First-principles data

Q: What does r2SCAN give for S substituting for N in MgZr3N [Pmmm] (1 in 6)?
A: The electronic DOS in a window of about ±0.4 eV centered on the Fermi energy is 0.609 states/eV per atom.

Q: What does r2SCAN give for Co₆Ni₅ [#2]?
A: The electronic DOS in a window of about ±0.4 eV centered on the Fermi energy is 0.923 states/eV per atom, the spin polarization near the Fermi level is -70.40 % and the largest local spin magnetic moment μ_spin is 1.985 Bohr magnetons.

Q: What does r2SCAN give for Ti-site Ta (Ta(Ti)) in Ti₄O₅ [#87] (6.25% Ta)?
A: The electronic DOS in a window of about ±0.4 eV centered on the Fermi energy is 0.432 states/eV per atom.

Q: What does r2SCAN give for La-site Hf (Hf(La)) in LaScZn₂ [#123] (1 in 8)?
A: The electronic DOS in a window of about ±0.4 eV centered on the Fermi energy is 0.855 states/eV per atom.

Q: What does HSE06 give for Sr₃Mn₂NiO₉ [#164]?
A: The electronic DOS in a window of about ±0.4 eV centered on the Fermi energy is 0.200 states/eV per atom, the spin polarization near the Fermi level is -1.88 % and the largest local spin magnetic moment μ_spin is 2.784 Bohr magnetons.

Q: What does BEEF-vdW give for Sr8Cu7Pd [Amm2] (close pair)?
A: The electronic DOS in a window of about ±0.4 eV centered on the Fermi energy is 0.597 states/eV per atom.

Q: What does r2SCAN give for Sn-site In (In(Sn)) (site 1 of 2) in ordered Sn₀.₂Ge₀.₈ [#8] (1 in 6)?
A: The electronic DOS in a window of about ±0.4 eV centered on the Fermi energy is 0.133 states/eV per atom.

Q: What does HSE06 give for Ca-site Sc (Sc(Ca)) in CaYPd₄In₂ [#187] (1 in 4)?
A: The electronic DOS in a window of about ±0.4 eV centered on the Fermi energy is 0.437 states/eV per atom.

Task: estimate the r2SCAN result for a neutral Mo antisite on the Ti site (Mo(Ti)) (site 3 of 4) in Ti₂MoC₂Si [#156] (48-atom cell).
Answer: electronic DOS in a window of about ±0.4 eV centered on the Fermi energy 0.401 states/eV per atom

Task: estimate the mBEEF result for ZrRuCo4 [F-43m].
Answer: electronic DOS in a window of about ±0.4 eV centered on the Fermi energy 0.917 states/eV per atom, spin polarization near the Fermi level -50.03 % and largest local spin magnetic moment μ_spin 1.731 Bohr magnetons

Task: estimate the PBEsol result for MnPd₅Bi [#123].
Answer: electronic DOS in a window of about ±0.4 eV centered on the Fermi energy 0.494 states/eV per atom, spin polarization near the Fermi level 22.30 % and largest local spin magnetic moment μ_spin 3.958 Bohr magnetons

Task: estimate the PBEsol result for Mg₂NdSi₂ [#123].
Answer: electronic DOS in a window of about ±0.4 eV centered on the Fermi energy 1.421 states/eV per atom, spin polarization near the Fermi level 77.51 % and largest local spin magnetic moment μ_spin 3.281 Bohr magnetons

Q: What does TPSS give for TiGe2 [Pnma]?
A: The electronic DOS in a window of about ±0.4 eV centered on the Fermi energy is 0.363 states/eV per atom.

Task: estimate the r²SCAN+SOC result for Nb-site As (As(Nb)) in Nb₃Te [#223] (4.17% As).
Answer: electronic DOS in a window of about ±0.4 eV centered on the Fermi energy 0.521 states/eV per atom

Task: estimate the r²SCAN+SOC result for hexagonal WC [P-6m2].
Answer: electronic DOS in a window of about ±0.4 eV centered on the Fermi energy 0.140 states/eV per atom

Task: estimate the r²SCAN+D3(BJ) result for Ti5In6 [Immm].
Answer: electronic DOS in a window of about ±0.4 eV centered on the Fermi energy 0.728 states/eV per atom